Computed values

Crystal	Method	Remark	Static dielectric constant
amorphous silicon aluminum barium oxynitride (Al/(Si+Al+Ba) = 0.38, Ba/(Si+Al+Ba) = 0.17, N/(N+O) = 0.24)	r²SCAN	a learned potential made the glass	8.31
amorphous Zn49Sn39Ga12 oxide	r²SCAN	a learned potential made the glass	14.5